We ran r2SCAN on r2SCAN+rVV10 geometries on a surface O atom (bonded to Si, and to C of the adsorbate; 0.2 Å below the adsorbate-free surface's top heavy atom) beside reacted MeCHO (inserted into a surface Si-O bond) on dried amorphous SiO2, with strained, exposed Si and 1.4 free OH per nm² (coverage 0.69 per nm²) (remark: one small patch, and a learned potential made the glass; the surface is metastable, as it has a lower form; other products may be lower) and found that its atoms-in-molecules (AIM) charge on O in the ground state is -1.38 e and its final-state Bader charge of O, including the core-hole charge is -0.77 e.

We ran r2SCAN on r2SCAN+rVV10 geometries on an O atom (bonded to C and Si, and to Hf of the surface; one of 2 alike) of intact adsorbed Si(OEt)4 on amorphous HfO2 with 6.7 OH per nm² (coverage 0.84 per nm²) (remark: one small patch, and a learned potential made the glass; a bond of the surface opens) and found that its atoms-in-molecules (AIM) charge on O in the ground state is -1.38 e, its final-state Bader charge of O, including the core-hole charge is -0.81 e, its ΔN_Bader of the adsorbate (core-hole state minus ground state, overestimates charge transfer) is 0.15 and its range of initial-state O 1s core-level shifts among like atoms (max − min) is 0.11 eV.

We ran r2SCAN on oxygen-site nitrogen complexed with an oxygen monovacancy in α-Al2O3 (charge -1, atom: O with 4 Al at 1.83 to 2.02 Å, 2.6 Å from the defect) and found that its QTAIM atomic charge of O in the ground state is -1.69 e and its shift in the QTAIM atomic charge of O from its value in the defect-free crystal is -0.02 e.

We ran r2SCAN on Ca on Sn's site in rutile SnO2 in P42/mnm (charge -2, atom: O with 2 Sn at 1.97 to 1.99 Å and 1 Ca at 2.25 Å, 2.2 Å from the defect) and found that its QTAIM atomic charge of O in the ground state is -1.31 e and its shift in the QTAIM atomic charge of O from its value in the defect-free crystal is -0.02 e.